Simulation summary

r2SCAN+rVV10 gives CsSSe (space group P-1, no. 2) a hole mass (at 15° from [110]) of 1.2 m_e, a hole mass (at 7° from [1−10]) of 1.8 m_e and a hole mass (at 7° from c) of 7.4 m_e.
r2SCAN gives AlCa2Pd2Zn (space group Ibam, no. 72) a field gradient Vzz (Al) of 0.83 ×10²¹ V/m², a field gradient's asymmetry (Al) of 0.92, a quadrupole coupling size (Al) of 2.94 MHz and a highest NQR line (Al) of 0.788 MHz.